## unmodified silver (111), ordered monolayer of the amine C4H11N (R-NH2 → RNH2*, R = butyl), 4.63 molecules per nm², 1 per cell
optB88-vdW on rev-vdW-DF2 geometries results
remark: this kind of calculation missed its lab check; such changes were mostly too negative; noisy by about 0.05 eV
change in work function on coating: -2.36 eV

## bare RuO2(110), ordered monolayer of the sulfonic acid C12H26O3S (R-SO3H → RSO3* + H*, R = dodecyl, H* on a surface anion), 3.4 molecules per nm², 2 per cell
rev-vdW-DF2 results
remark: this kind of calculation missed its lab check; r2SCAN+rVV10's magnetism here may be an artefact; such changes were mostly too negative; without spin, though the layer may be magnetic
change in work function on coating: -0.14 eV

## pristine (110) surface of rutile TiO$_2$, ordered monolayer of the sulfonic acid C6H6O3S (R-SO3H → RSO3* + H*, R = phenyl, H* on a surface anion), 2.61 molecules per nm², 1 per cell
r²SCAN+rVV10 on rev-vdW-DF2 geometries results
remark: this kind of calculation missed its lab check; sensitive to the slab's thickness; such changes were mostly too negative
change in work function on coating (the step in the vacuum level, with no band bending): -1.19 eV

## clean MgO(100) surface, ordered monolayer of the alcohol C12H26O (R-OH → RO* + H*, R = dodecyl, H* on a surface anion), 3.25 molecules per nm², 2 per cell
BEEF-vdW on rev-vdW-DF2 geometries results
remark: this kind of calculation missed its lab check; such changes were mostly too negative; protons moved, so the layer isn't quite the equation's product
change in work function on coating (the step in the vacuum level, with no band bending): 0.09 eV

## hydroxylated m-HfO$_2$ (001) facet with 7.6 bridging OH groups per nm², ordered monolayer of the silanetriol C10H7F17O3Si (O-H* + R-Si(OH)3 → O-Si(OH)2R* + H2O, R = 1H,1H,2H,2H-perfluorodecyl), 2.53 molecules per nm², 2 per cell
rev-vdW-DF2 results
remark: this kind of calculation missed its lab check; such changes were mostly too negative; the silanes aren't cross-linked
change in work function on coating (the step in the vacuum level, with no band bending): 0.41 eV

## unmodified aluminum (111), ordered monolayer of the phosphonic acid C6H2F5O3P (R-PO(OH)2 → RPO3H* + ½ H2, R = pentafluorophenyl), 3.63 molecules per nm², 2 per cell
r²SCAN+rVV10 on rev-vdW-DF2 geometries results
remark: this kind of calculation missed its lab check; such changes were mostly too negative; a thicker slab binds a little more weakly
change in work function on coating: -0.40 eV

## unmodified iridium (111), ordered monolayer of the carboxylic acid C7H5F9O2 (R-COOH → RCOO* + ½ H2, R = 1H,1H,2H,2H-perfluorohexyl), 3.14 molecules per nm², 2 per cell
r²SCAN+rVV10 on rev-vdW-DF2 geometries results
remark: this kind of calculation missed its lab check; such changes were mostly too negative
change in work function on coating: 0.07 eV

## pristine (110) surface of rutile SnO$_2$, ordered monolayer of the phosphonic acid C11H26NO3P (R-PO(OH)2 → RPO3H* + H*, R = 11-aminoundecyl, H* on a surface anion), 2.33 molecules per nm², 1 per cell
BEEF-vdW on rev-vdW-DF2 geometries results
remark: this kind of calculation missed its lab check; sensitive to the slab's thickness; such changes were mostly too negative; protons moved, so the layer isn't quite the equation's product; may be far off, as the layer closes the slab's gap
change in work function on coating (the step in the vacuum level, with no band bending): -1.25 eV

## unmodified platinum (111), ordered monolayer of the carboxylic acid C7H6O2 (R-COOH → RCOO* + ½ H2, R = phenyl), 3.75 molecules per nm², 1 per cell
rev-vdW-DF2 results
remark: this kind of calculation missed its lab check; such changes were mostly too negative
change in work function on coating: -2.09 eV

## clean RuAl(110) surface, ordered monolayer of the carboxylic acid C13H10O2 (R-COOH → RCOO* + ½ H2, R = biphenyl-4-yl), 3.99 molecules per nm², 2 per cell
optB88-vdW on rev-vdW-DF2 geometries results
remark: this kind of calculation missed its lab check; r2SCAN+rVV10's magnetism here may be an artefact; such changes were mostly too negative; noisy by about 0.05 eV
change in work function on coating: -1.32 eV

## unmodified gold (111), ordered monolayer of the carboxylic acid C7H5F9O2 (R-COOH → RCOO* + ½ H2, R = 1H,1H,2H,2H-perfluorohexyl), 2.75 molecules per nm², 1 per cell
optB88-vdW on rev-vdW-DF2 geometries results
remark: this kind of calculation missed its lab check; such changes were mostly too negative; noisy by about 0.05 eV; without the herringbone reconstruction
change in work function on coating: 0.11 eV